DFT results

| Formula | Symmetry | System | experiment | Functional | Remark | Result |
|---|---|---|---|---|---|---|
| WMoGeSi$_3$ | Cm | $\mathrm{Ga_{Ge}}$ defect, 16.7% Ga-doped | - | r2SCAN | - | average DOS within approximately ±0.4 eV of the Fermi level 0.178 states/eV per atom |
| LaRhGe$_3$ | I4mm | $\mathrm{Sb_{Ge}}$ defect (5-fold site), 16.7% Sb-doped | - | PBEsol | - | average DOS within approximately ±0.4 eV of the Fermi level 0.335 states/eV per atom |
| W4MoN5 | P-6m2 | neutral W vacancy (site 1 of 2), 40-atom cell | - | PBE | - | average DOS within approximately ±0.4 eV of the Fermi level 0.404 states/eV per atom |
| MnPtSb | F$\bar{4}$3m | - | ordered moment = 4.02 μB (half-Heusler, for Mn, spin moment only, XMCD sum rules) | r2SCAN | - | average DOS within approximately ±0.4 eV of the Fermi level 0.281 states/eV per atom; spin polarization near the Fermi level 48.15 %; maximum local spin moment 4.068 μB |
| FeCo$_2$Ni | P4/mmm | - | - | PBEsol | - | average DOS within approximately ±0.4 eV of the Fermi level 0.982 states/eV per atom; spin polarization near the Fermi level -42.04 %; VRH shear modulus G 106.8 GPa; polycrystalline Young's modulus (Hill) 277.6 GPa; second-order elastic constant C$_{11}$ 308.1 GPa; second-order elastic constant C$_{12}$ 199.2 GPa |
| Sn$_2$Si$_4$C$_3$Ge$_3$ | Pmm2 | $\mathrm{V_{Si}}^{0}$ defect (next to 4 C), 24-atom simulation cell | - | PBEsol | doubtful: the cell, or its vacuum, may be too small for this result | average DOS within approximately ±0.4 eV of the Fermi level 0.258 states/eV per atom |
| MoRu | P$\bar{6}$m2 | $\mathrm{Nb_{Mo}}$ defect, site fraction 1/18 | - | r2SCAN | - | average DOS within approximately ±0.4 eV of the Fermi level 0.914 states/eV per atom |
| PdCu$_3$ | R$\bar{3}$m | at a (111) biaxial strain of -1% | - | vdW-DF2 | - | average DOS within approximately ±0.4 eV of the Fermi level 0.305 states/eV per atom |
| InGaNAs | Pmm2 | Si substituting for As, under -2% of biaxial strain in the (100) plane (on the ordered crystal's own axes), 25% Si | - | PBE+D3(BJ) | - | average DOS within approximately ±0.4 eV of the Fermi level 0.169 states/eV per atom |
| A15 trimolybdenum silicide | - | - | - | PBE | - | average DOS within approximately ±0.4 eV of the Fermi level 0.496 states/eV per atom |
| Be12Pt | I4/mmm | neutral Be vacancy (site 2 of 3), 52-atom cell | - | PBE | - | average DOS within approximately ±0.4 eV of the Fermi level 0.149 states/eV per atom |
| Hf$_3$W$_3$C$_5$ | Cm | $\mathrm{W_{Hf}}^{0}$ defect (site 2 of 2), 33-atom simulation cell | - | PBE | - | average DOS within approximately ±0.4 eV of the Fermi level 0.362 states/eV per atom |
| MAX-phase Ti$_2$AlN | - | $\mathrm{In_{Al}}$ defect, site fraction 1/8 | - | PBE | - | average DOS within approximately ±0.4 eV of the Fermi level 0.464 states/eV per atom |
| TiNbB4 | Immm | - | - | PBE | - | average DOS within approximately ±0.4 eV of the Fermi level 0.255 states/eV per atom |
| BiInH$_6$ | P4/mmm | $\mathrm{V_{Bi}}^{0}$ defect, 32-atom simulation cell | - | LDA | - | average DOS within approximately ±0.4 eV of the Fermi level 0.099 states/eV per atom |
| La$_9$Pd$_2$Pt$_4$ | P1 | - | - | r2SCAN | - | average DOS within approximately ±0.4 eV of the Fermi level 0.936 states/eV per atom; alloy formation enthalpy from the R$\bar{3}$ parent compounds La$_3$Pt$_2$ and La$_3$Pd$_2$ -2.277 meV per atom |
| Li$_2$MgAg$_3$ | P$\bar{3}$m1 | - | - | PBEsol | - | average DOS within approximately ±0.4 eV of the Fermi level 0.316 states/eV per atom |
| BaSrZn2Ge2 | P-6m2 | neutral Ge interstitial, 24-atom cell | - | WC | - | average DOS within approximately ±0.4 eV of the Fermi level 0.366 states/eV per atom |
| PbCdTe2 | R-3m | neutral Te-on-Cd antisite, 28-atom cell | - | PBEsol | - | average DOS within approximately ±0.4 eV of the Fermi level 0.270 states/eV per atom |
| Ti$_3$VWSi$_3$ | P6$_3$22 | - | - | PBE | doubtful: the average over energy may be far from the value at the Fermi level itself, and can even change the other way | average DOS within approximately ±0.4 eV of the Fermi level 0.710 states/eV per atom |
| copper(II) oxide | F$\bar{4}$3m | $\mathrm{N_{O}}$ defect, 12.5% N-doped | - | PBEsol | - | average DOS within approximately ±0.4 eV of the Fermi level 0.976 states/eV per atom |
| HfTi$_2$N$_3$ | P$\bar{3}$m1 | - | - | AM05 | - | average DOS within approximately ±0.4 eV of the Fermi level 0.369 states/eV per atom |
| TaNbC$_2$ | P$\bar{3}$m1 | - | - | r2SCAN | - | average DOS within approximately ±0.4 eV of the Fermi level 0.408 states/eV per atom |
| Si$_3$C | P3m1 | $\mathrm{P_{C}}$ defect, 25% P-doped | - | GFN1-xTB (tight binding) | - | average DOS within approximately ±0.4 eV of the Fermi level 0.176 states/eV per atom |
| pyrite-type nickel disulfide | Pa$\bar{3}$ | - | - | PBEsol | - | average DOS within approximately ±0.4 eV of the Fermi level 0.724 states/eV per atom |
| Nb$_2$CN | R$\bar{3}$m | $\mathrm{Ti_{Nb}}$ defect, 7.14% Ti-doped | - | PBE | - | average DOS within approximately ±0.4 eV of the Fermi level 0.340 states/eV per atom |
| fcc copper | - | $\mathrm{H_{i}}^{0}$ defect, 27-atom simulation cell | - | PBEsol | - | average DOS within approximately ±0.4 eV of the Fermi level 0.287 states/eV per atom |
| Ga$_4$N$_3$P | P3m1 | $\mathrm{Ge_{P}}$ defect, site fraction 1/4 | - | r2SCAN | doubtful | average DOS within approximately ±0.4 eV of the Fermi level 0.074 states/eV per atom |
| TiGeSi | Imm2 | Al substituting for Ge, 11.1% Al | - | rev-vdW-DF2 | - | average DOS within approximately ±0.4 eV of the Fermi level 0.571 states/eV per atom |
| FeNi$_2$Ge | P4/mmm | $\mathrm{Bi_{Ge}}$ defect, 25% Bi-doped | - | r2SCAN+rVV10 | not the ground state | average DOS within approximately ±0.4 eV of the Fermi level 0.620 states/eV per atom; spin polarization near the Fermi level -26.37 %; total spin magnetic moment of the cell 13.34 μB; maximum local spin moment 2.716 μB |
| Sn$_2$S$_2$SeTe | P1 | - | - | optB88-vdW | - | average DOS within approximately ±0.4 eV of the Fermi level 0.171 states/eV per atom |
| cubic lutetium dihydride | - | $\mathrm{V_{H}}^{0}$ defect, 24-atom simulation cell | - | r2SCAN | - | average DOS within approximately ±0.4 eV of the Fermi level 0.216 states/eV per atom |